First-principles data

r2SCAN+rVV10 gives MgIn2Te3I2 (space group P3m1) (remark: or more) a hole effective mass in the heaviest direction of 50 m0.
r²SCAN gives sulvanite-type copper tantalum sulfide a hole effective mass in the heaviest direction of 0.99 m0, a separation ΔE between the top valence band and the next lower band at the hole band edge of 0.00 eV, a smallest splitting between the lowest and next conduction bands near the conduction band minimum of 0.46 eV and a smallest energy separation to the next band among states near the valence band maximum of 0.00 eV.
Experiment gives Sb2Te3 (R-3m) a hole mass of 0.34 m_e (lower valence band, pocket principal axis m2). r²SCAN gives Sb2Te3 (space group P-3m1) a hole effective mass in the heaviest direction of 0.20 m0, a separation ΔE between the top valence band and the next lower band at the hole band edge of 1.33 eV, a smallest splitting between the lowest and next conduction bands near the conduction band minimum of 0.11 eV, a smallest energy separation to the next band among states near the valence band maximum of 1.13 eV and a r2SCAN n-type Fermi surface complexity factor Nv*K* of 7.1.
r2SCAN+rVV10 gives KTlBi2S4 (space group P2/m) a hole effective mass in the heaviest direction of 0.27 m0, a separation ΔE between the top valence band and the next lower band at the hole band edge of 1.68 eV, a smallest splitting between the lowest and next conduction bands near the conduction band minimum of 0.50 eV, a smallest energy separation to the next band among states near the valence band maximum of 1.49 eV and a maximum electron or hole effective mass over all directions of 0.40 m0.
r2SCAN+rVV10 predicts that RbMn2AuAs2 (space group I4/mmm) has a hole effective mass in the heaviest direction of 1.08 m0, a separation ΔE between the top valence band and the next lower band at the hole band edge of 0.00 eV, a smallest splitting between the lowest and next conduction bands near the conduction band minimum of 1.17 eV and a smallest energy separation to the next band among states near the valence band maximum of 0.00 eV.
r²SCAN predicts that Zn2VN3 (space group Cmc21) has a hole effective mass in the heaviest direction of 2.38 m0, a separation ΔE between the top valence band and the next lower band at the hole band edge of 0.94 eV, a smallest splitting between the lowest and next conduction bands near the conduction band minimum of 0.50 eV, a smallest energy separation to the next band among states near the valence band maximum of 0.58 eV, an energy separation between the CBM and the opposite-spin conduction band edge of 0.00 eV and an energy separation between the VBM and the opposite-spin valence band edge of 0.00 eV.
r²SCAN gives ZnGa2O4 (space group Pbam) a hole effective mass in the heaviest direction of 2.044 m0 and a separation ΔE between the top valence band and the next lower band at the hole band edge of 0.26 eV.
r²SCAN predicts that rocksalt baria has a hole effective mass in the heaviest direction of 1.05 m0, a separation ΔE between the top valence band and the next lower band at the hole band edge of 0.23 eV, a smallest splitting between the lowest and next conduction bands near the conduction band minimum of 4.11 eV and a smallest energy separation to the next band among states near the valence band maximum of 0.14 eV.
r2SCAN+rVV10 gives KCaI3 (potassium calcium triiodide) (space group Pnma) a hole effective mass in the heaviest direction of 8.94 m0, a separation ΔE between the top valence band and the next lower band at the hole band edge of 0.07 eV, a smallest splitting between the lowest and next conduction bands near the conduction band minimum of 0.00 eV, a smallest energy separation to the next band among states near the valence band maximum of 0.00 eV, an energy separation between the CBM and the opposite-spin conduction band edge of 0.00 eV and an energy separation between the VBM and the opposite-spin valence band edge of 0.00 eV.
r²SCAN predicts that KAg2SbS4 (space group I-42m) has a hole effective mass in the heaviest direction of 0.97 m0, a separation ΔE between the top valence band and the next lower band at the hole band edge of 1.15 eV, a minimum vertical separation between the two lowest conduction bands near the CBM of 2.11 eV, a smallest energy separation to the next band among states near the valence band maximum of 0.99 eV, an energy separation between the CBM and the opposite-spin conduction band edge of 0.00 eV and an energy separation between the VBM and the opposite-spin valence band edge of 0.00 eV.
r²SCAN predicts that AgHg2AsBr2 (space group P2_1) has a hole effective mass in the heaviest direction of 14.36 m0, a separation ΔE between the top valence band and the next lower band at the hole band edge of 0.08 eV, a smallest splitting between the lowest and next conduction bands near the conduction band minimum of 1.35 eV, a smallest energy separation to the next band among states near the valence band maximum of 0.00 eV, an energy separation between the CBM and the opposite-spin conduction band edge of 0.00 eV and an energy separation between the VBM and the opposite-spin valence band edge of 0.00 eV.
r²SCAN predicts that Li6MoN4 (space group P42/nmc) has a hole effective mass in the heaviest direction of 8.41 m0, a separation ΔE between the top valence band and the next lower band at the hole band edge of 0.54 eV, a smallest splitting between the lowest and next conduction bands near the conduction band minimum of 0.05 eV, a smallest energy separation to the next band among states near the valence band maximum of 0.23 eV, an energy separation between the CBM and the opposite-spin conduction band edge of 0.00 eV and an energy separation between the VBM and the opposite-spin valence band edge of 0.00 eV.